{"compound": "am-In2O3", "system": "O atom (bonded to 4 In; to 3 In without the defect; 3.50 Å from the defect) at interstitial H (charge -1; as a hydroxyl; nearest metals In at 2.5 Å, In at 2.7 Å, In at 2.8 Å, In at 2.9 Å and In at 2.9 Å)", "method": "HSE06 on r2SCAN geometries", "remark": "such values missed their lab check; a learned potential made the glass; it may ionize in a larger cell; metals trap two of the electrons, and in HSE06 such forms are almost never as stable as charge +1; includes a lasting rearrangement of the glass", "¹⁷O C_Q [MHz]": -3.16}
{"compound": "amorphous 1:3:2 indium-gallium-zinc oxide", "system": "O atom (bonded to 1 In, 1 Ga and 2 Zn; 3.62 Å from the defect) at interstitial H (charge -1; as H on metal; nearest metals Ga at 1.6 Å, Zn at 1.8 Å, Ga at 3.1 Å, In at 3.2 Å and Ga at 3.3 Å)", "method": "LAK on r2SCAN geometries", "remark": "such values missed their lab check; a learned potential made the glass; usually not the lowest form at this charge", "¹⁷O C_Q [MHz]": 2.40}
{"compound": "amorphous 3:2:1 indium-gallium-zinc oxide", "system": "O atom (bonded to 3 In and 1 Ga; 2.78 Å from the defect) at interstitial H (charge -1; as H on metal; nearest metals In at 1.9 Å, In at 2.2 Å, In at 2.7 Å, In at 2.8 Å and Ga at 2.9 Å)", "method": "HSE06 on r2SCAN geometries", "remark": "such values missed their lab check; a learned potential made the glass; usually not the lowest form at this charge", "¹⁷O C_Q [MHz]": -3.24}
{"compound": "amorphous In-Ga oxide (In:Ga = 1:5)", "system": "O atom (bonded to 1 In and 2 Ga at 1.87 to 2.13 Å), defect-free, quenched sample 8", "method": "DFT-r2SCAN", "remark": "such values missed their lab check; a learned potential made the glass", "¹⁷O C_Q [MHz]": 5.32, "asymmetry parameter of the nuclear quadrupole interaction": 0.48}
{"compound": "non-crystalline Ga-Zn oxide of metal composition Ga:Zn = 1:1", "system": "O atom (bonded to 1 Ga and 2 Zn; 3.86 Å from the defect) at an O vacancy holding two H (charge +2; as one H on metal and a hydroxyl; the missing O was bonded to 2 Ga and 1 Zn; nearest metals Zn at 1.7 Å, Ga at 1.8 Å, Ga at 3.0 Å, Ga at 3.1 Å and Ga at 3.6 Å)", "method": "LAK on r2SCAN geometries", "remark": "such values missed their lab check; a learned potential made the glass; includes a lasting rearrangement of the glass", "¹⁷O C_Q [MHz]": 4.95}
{"compound": "amorphous In-Ga-Zn oxide (In:Ga:Zn = 4:1:1)", "system": "O atom (bonded to 1 In, 1 Ga and 2 Zn; 3.16 Å from the defect) at interstitial H (charge +1; as a hydroxyl; nearest metals Ga at 2.7 Å, Ga at 2.7 Å, In at 2.8 Å, In at 2.8 Å and In at 3.0 Å)", "method": "LAK on r2SCAN geometries", "remark": "such values missed their lab check; a learned potential made the glass", "¹⁷O C_Q [MHz]": -2.89}
{"compound": "non-crystalline In-Ga oxide of metal composition In:Ga = 2:1", "system": "O atom (bonded to 3 In; 2.97 Å from the defect) at an O vacancy (charge 0; the missing O was bonded to 2 In and 1 Ga; nearest metals Ga at 1.7 Å, In at 1.9 Å, In at 2.4 Å, In at 3.0 Å and Ga at 3.1 Å)", "method": "DFT-r2SCAN", "remark": "such values missed their lab check; a learned potential made the glass", "¹⁷O C_Q [MHz]": 6.14, "asymmetry parameter of the nuclear quadrupole interaction": 0.76}
{"compound": "non-crystalline Ga-Zn oxide of metal composition Ga:Zn = 5:1", "system": "O atom (bonded to 3 Ga; 2.89 Å from the defect) at interstitial H (charge -1; as a hydroxyl; nearest metals Ga at 2.4 Å, Ga at 2.6 Å, Zn at 2.6 Å, Ga at 2.7 Å and Zn at 2.9 Å)", "method": "HSE06 on r2SCAN geometries", "remark": "such values missed their lab check; a learned potential made the glass; metals trap two of the electrons; includes a lasting rearrangement of the glass", "¹⁷O C_Q [MHz]": 5.84}
{"compound": "amorphous In-Zn oxide (In:Zn = 5:1)", "system": "O atom (bonded to 3 In and 1 Zn at 2.10 to 2.12 Å), defect-free, quenched sample 4", "method": "DFT-r2SCAN", "remark": "such values missed their lab check; a learned potential made the glass", "¹⁷O C_Q [MHz]": 2.99, "asymmetry parameter of the nuclear quadrupole interaction": 0.19}
{"compound": "amorphous Ga-Zn oxide (Ga:Zn = 1:5)", "system": "O atom (bonded to 1 Ga and 3 Zn; 3.96 Å from the defect) at an O vacancy (charge +2; the missing O was bonded to 4 Zn; nearest metals Zn at 2.1 Å, Zn at 2.6 Å, Zn at 2.7 Å, Zn at 2.8 Å and Zn at 3.4 Å)", "method": "LAK on r2SCAN geometries", "remark": "such values missed their lab check; a learned potential made the glass", "¹⁷O C_Q [MHz]": 2.41}
{"compound": "non-crystalline In-Zn oxide of metal composition In:Zn = 2:1", "system": "O atom (bonded to 2 In and 2 Zn; 2.71 Å from the defect) at an O vacancy holding two H (charge 0; as two H on metals; the missing O was bonded to 4 In; nearest metals In at 1.9 Å, In at 2.1 Å, In at 2.4 Å, In at 2.6 Å and In at 3.4 Å)", "method": "HSE06 on r2SCAN geometries", "remark": "such values missed their lab check; a learned potential made the glass; the sign means little, as η is near 1", "¹⁷O C_Q [MHz]": 3.38}
{"compound": "amorphous 2:3:1 indium-gallium-zinc oxide", "system": "O atom (bonded to 1 In, 2 Ga and 1 Zn at 1.88 to 2.22 Å), melt-quench model no. 3, without defects", "method": "DFT-r2SCAN", "remark": "such values missed their lab check; a learned potential made the glass", "¹⁷O C_Q [MHz]": -2.13, "asymmetry parameter of the nuclear quadrupole interaction": 0.61}
{"compound": "amorphous 1:2:1 indium-gallium-zinc oxide", "system": "O atom (neighbours Ga at 1.86 Å (which has 5 O), Ga at 1.90 Å (4 O), Zn at 2.03 Å (5 O); 2.73 Å from the defect) at interstitial H (charge -1; as H on metal; nearest metals Ga at 1.6 Å, Ga at 1.8 Å, Ga at 2.8 Å, In at 3.0 Å and Ga at 3.2 Å)", "method": "HSE06 on r2SCAN geometries", "remark": "such values missed their lab check; a learned potential made the glass; usually not the lowest form at this charge", "¹⁷O C_Q [MHz]": 4.80, "asymmetry parameter of the nuclear quadrupole interaction": 0.19}
{"compound": "amorphous In-Ga-Zn oxide (In:Ga:Zn = 1:4:1)", "system": "O atom (bonded to 2 Ga and 1 Zn; 3.82 Å from the defect) at an O vacancy (charge +2; the missing O was bonded to 2 Ga and 1 Zn; nearest metals Ga at 2.1 Å, Ga at 2.4 Å, Ga at 2.8 Å, Ga at 3.0 Å and Zn at 3.2 Å)", "method": "LAK on r2SCAN geometries", "remark": "such values missed their lab check; a learned potential made the glass", "¹⁷O C_Q [MHz]": 4.39}
{"compound": "amorphous Ga2O3", "system": "O atom (bonded to 3 Ga; 3.26 Å from the defect) at interstitial H (charge -1; as a hydroxyl; nearest metals Ga at 2.4 Å, Ga at 2.5 Å, Ga at 2.6 Å, Ga at 2.6 Å and Ga at 2.9 Å)", "method": "DFT-r2SCAN", "remark": "such values missed their lab check; a learned potential made the glass; metals trap two of the electrons; includes a lasting rearrangement of the glass", "¹⁷O C_Q [MHz]": 3.91, "asymmetry parameter of the nuclear quadrupole interaction": 0.66}
{"compound": "amorphous Ga-Zn oxide (Ga:Zn = 2:1)", "system": "O atom (bonded to 3 Ga; 2.84 Å from the defect) at an O vacancy holding one H (charge -1; as H on metal; the missing O was bonded to 2 Ga and 1 Zn; nearest metals Zn at 1.8 Å, Ga at 1.8 Å, Ga at 2.4 Å, Ga at 3.0 Å and Ga at 3.2 Å)", "method": "LAK on r2SCAN geometries", "remark": "such values missed their lab check; a learned potential made the glass; it may ionize in a larger cell; metals trap two of the electrons", "¹⁷O C_Q [MHz]": 5.36}
{"compound": "non-crystalline In-Ga oxide of metal composition In:Ga = 1:2", "system": "O atom (bonded to 1 In and 2 Ga; 3.48 Å from the defect) (the higher in coupling of 2 such) at an O vacancy (charge 0; the missing O was bonded to 3 Ga; nearest metals Ga at 1.6 Å, Ga at 2.0 Å, Ga at 2.1 Å, In at 3.3 Å and Ga at 3.4 Å)", "method": "LAK on r2SCAN geometries", "remark": "such values missed their lab check; a learned potential made the glass; includes a lasting rearrangement of the glass", "¹⁷O C_Q [MHz]": 3.90}
{"compound": "amorphous In-Ga-Zn oxide (In:Ga:Zn = 3:1:1)", "system": "O atom (bonded to 3 In and 1 Zn; 3.87 Å from the defect) at an O vacancy with one H 2.7 Å away (charge -1; as H on metal; the missing O was bonded to 4 In; the metals nearest to the vacant site are In at 1.9 Å, In at 2.3 Å, In at 2.6 Å, In at 2.7 Å and In at 2.8 Å)", "method": "HSE06 on r2SCAN geometries", "remark": "such values missed their lab check; a learned potential made the glass; it may ionize in a larger cell; metals trap two of the electrons, and in HSE06 such forms are almost never as stable as charge +1", "¹⁷O C_Q [MHz]": 3.95}
{"compound": "amorphous In-Ga-Zn oxide (In:Ga:Zn = 2:1:2)", "system": "O atom (bonded to 1 In, 1 Ga and 2 Zn; 3.87 Å from the defect) at an O vacancy holding one H (charge -1; as H on metal; the missing O was bonded to 1 In, 1 Ga and 1 Zn; nearest metals Ga at 1.8 Å, Zn at 1.9 Å, Zn at 2.5 Å, In at 2.7 Å and Ga at 3.6 Å)", "method": "HSE06 on r2SCAN geometries", "remark": "such values missed their lab check; a learned potential made the glass; it may ionize in a larger cell; metals trap two of the electrons, and in HSE06 such forms are almost never as stable as charge +1", "¹⁷O C_Q [MHz]": 1.68}
{"compound": "amorphous In-Ga oxide (In:Ga = 3:1)", "system": "O atom (bonded to 3 In; to 4 In without the defect; 3.12 Å from the defect) at an O vacancy with one H 3.2 Å away (charge -1; as H on metal; the missing O was bonded to 4 In; the metals nearest to the vacant site are In at 1.8 Å, In at 1.8 Å, In at 2.4 Å, In at 3.8 Å and In at 3.8 Å)", "method": "DFT-r2SCAN", "remark": "such values missed their lab check; a learned potential made the glass; metals trap two of the electrons, and in HSE06 such forms are almost never as stable as charge +1; the sign means little, as η is near 1", "¹⁷O C_Q [MHz]": -4.30, "asymmetry parameter of the nuclear quadrupole interaction": 0.95}
{"compound": "non-crystalline In-Zn oxide of metal composition In:Zn = 1:1", "system": "O atom (bonded to 1 In and 2 Zn; 3.82 Å from the defect) at an O vacancy holding two H (charge +2; as one H on metal and a hydroxyl; the missing O was bonded to 3 In and 1 Zn; nearest metals Zn at 1.8 Å, In at 2.2 Å, In at 2.3 Å, In at 2.8 Å and In at 3.0 Å)", "method": "DFT-r2SCAN", "remark": "such values missed their lab check; a learned potential made the glass", "¹⁷O C_Q [MHz]": 3.34, "asymmetry parameter of the nuclear quadrupole interaction": 0.52}
{"compound": "amorphous 1:1:2 indium-gallium-zinc oxide", "system": "O atom (bonded to 1 In and 3 Zn; 3.07 Å from the defect) at an O vacancy holding one H (charge -1; as H on metal; the missing O was bonded to 2 In and 2 Zn; nearest metals Zn at 1.9 Å, In at 2.1 Å, Zn at 2.7 Å, In at 3.0 Å and Ga at 3.2 Å)", "method": "HSE06 on r2SCAN geometries", "remark": "such values missed their lab check; a learned potential made the glass; metals trap two of the electrons, and in HSE06 such forms are almost never as stable as charge +1", "¹⁷O C_Q [MHz]": 3.15}
{"compound": "non-crystalline In-Ga oxide of metal composition In:Ga = 1:1", "system": "O atom (bonded to 1 In and 2 Ga; 3.32 Å from the defect) at an O vacancy (charge +2; the missing O was bonded to 2 In and 1 Ga; nearest metals In at 1.9 Å, In at 2.3 Å, Ga at 2.6 Å, Ga at 3.1 Å and In at 3.2 Å)", "method": "LAK on r2SCAN geometries", "remark": "such values missed their lab check; a learned potential made the glass", "¹⁷O C_Q [MHz]": 5.38}
{"compound": "non-crystalline In-Zn oxide of metal composition In:Zn = 1:3", "system": "O atom (bonded to 1 In and 3 Zn; to 4 Zn without the defect; 3.24 Å from the defect) at interstitial H (charge -1; as a hydroxyl; nearest metals Zn at 2.2 Å, Zn at 2.4 Å, Zn at 2.5 Å, Zn at 2.5 Å and Zn at 2.6 Å)", "method": "DFT-r2SCAN", "remark": "such values missed their lab check; a learned potential made the glass; it may ionize in a larger cell; metals trap two of the electrons, and in HSE06 such forms are almost never as stable as charge +1; the sign means little, as η is near 1", "¹⁷O C_Q [MHz]": 2.20, "asymmetry parameter of the nuclear quadrupole interaction": 0.95}